Calculated properties

AM05 run on GeSi2 (P63/mmc, #194), Sb incorporated on the Ge sublattice (SbGe), 1/12 substitution (remark: doubtful: it includes the strain energy of another functional's geometry) finished: substitution energy = 0.94 eV